Calculated properties

(cyclopentadienyl)indium adsorbed on a full inhibitor layer of (dimethylamino)trimethylsilane (bound by SiMe3(NMe2) + H* → SiC3H9* + C2H7N; 2.8 per nm²), less one molecule per cell, on amorphous SiO<sub>2</sub> film surface with an areal OH density of 4.1/nm² (supercell area of 1.45 nm²) was studied in r²SCAN+rVV10 (remark: one patch of a glass that a learned potential made; the slab has a lower form), where its closest approach of the molecule's In to any surface O atom equals 3.32 angstrom, its height of the precursor's In relative to the undisturbed layer's topmost non-H atom equals 0.5 angstrom and its net Bader charge of the adsorbed molecule equals 0.03 e.